HfMgF6 (Fm-3m) by PET-MAD-S 1.6 (machine-learned potential) → enthalpy of formation -4.01 eV atom⁻¹
ordered Cs1.5K0.5AgSb (Pm) by PBEsol → enthalpy of formation -0.38 eV atom⁻¹
CuTiHf (P4/nmm) by HSE06 → enthalpy of formation -0.10 eV atom⁻¹
PtNa2I6 (R-3) by LDA → enthalpy of formation -0.99 eV atom⁻¹
ScCaS2 (P4/mmm) by r2SCAN → enthalpy of formation -2.22 eV atom⁻¹
MoVSe3Te (P3m1) by HSE06+D3(BJ) → enthalpy of formation -0.68 eV atom⁻¹
GaInNSb (Pmn21) by PET-OMat-S (machine-learned potential) (remark: doubtful: it relaxed to a cell whose proportions differ from the given one's by over 8%) → enthalpy of formation -0.05 eV atom⁻¹
VWN2 (P-62m) by LDA → enthalpy of formation -1.16 eV atom⁻¹
Mn3WMo2Nb3Ta3 (Imm2) by r2SCAN+rVV10 → enthalpy of formation -0.04 eV atom⁻¹
Pb2ZnBr5Cl (Cm) by r2SCAN → enthalpy of formation -1.17 eV atom⁻¹
Al2ZnAgLa (Imm2) by PBEsol → enthalpy of formation -0.39 eV atom⁻¹
HfTlLiF6 (P312) by HSE06 → enthalpy of formation -3.32 eV atom⁻¹
Sr2Sb2O2S3 (C2/m) by LDA (remark: doubtful: it includes the strain energy of another functional's geometry) → enthalpy of formation -1.75 eV atom⁻¹
NbBiO4 (Cm) by MACE-MPA-0 (machine-learned potential) → enthalpy of formation -2.18 eV atom⁻¹
VTa3Ti2C4 (C2) by PBEsol (remark: doubtful: it relaxed to a cell whose proportions differ from the given one's by over 8%) → enthalpy of formation -0.70 eV atom⁻¹
ordered In0.2Ga0.8As (R3m) by HSE06 → enthalpy of formation -0.43 eV atom⁻¹
Ga4GeAs2Se (I-42m) by LDA (remark: doubtful: it includes the strain energy of another functional's geometry) → enthalpy of formation -0.28 eV atom⁻¹
CsAuAlF6 (C2) by PBEsol → enthalpy of formation -2.43 eV atom⁻¹
AlLiTe2 (I-42d) by PBEsol → enthalpy of formation -0.67 eV atom⁻¹
Pt3TiS8 (P-3m1) by LDA (remark: doubtful: it includes the strain energy of another functional's geometry) → enthalpy of formation -0.75 eV atom⁻¹
GaY2C (R-3m) by PET-OMat-S (machine-learned potential) → enthalpy of formation -0.42 eV atom⁻¹
ordered ZnMnS1.5Te0.5 (Pm) by HSE06 → enthalpy of formation -0.80 eV atom⁻¹
ordered MgSe0.5Te0.5 (P3m1) by HSE06 (remark: doubtful: it includes the strain energy of another functional's geometry) → enthalpy of formation -1.20 eV atom⁻¹
SrPd2Sb (R-3m) by r2SCAN → enthalpy of formation -0.81 eV atom⁻¹
InZrSc (P63/mmc) by rev-vdW-DF2 (remark: doubtful: it includes the strain energy of another functional's geometry) → enthalpy of formation -0.32 eV atom⁻¹
Au2AgPt3Ca3Sr3 (C2) by r2SCAN+D3(BJ) → enthalpy of formation -0.77 eV atom⁻¹
ordered Cd0.2Zn0.8S0.2Se0.8 (I-4m2) by PET-OMat-S (machine-learned potential) → enthalpy of formation -0.70 eV atom⁻¹
AlAu2Ag (Cm) by HSE06 (remark: doubtful: it includes the strain energy of another functional's geometry) → enthalpy of formation -0.22 eV atom⁻¹
PdRu3Zr2Si3 (Amm2) by PBEsol → enthalpy of formation -0.80 eV atom⁻¹
Al4Se3SCl4 (P3m1) by rSCAN (remark: doubtful: it includes the strain energy of another functional's geometry) → enthalpy of formation -1.40 eV atom⁻¹
Hf2CSi (P63/mmc) by mBEEF → enthalpy of formation -0.82 eV atom⁻¹
AlIn2Ir3 (P4/mmm) by AM05 (remark: doubtful: it includes the strain energy of another functional's geometry) → enthalpy of formation -0.34 eV atom⁻¹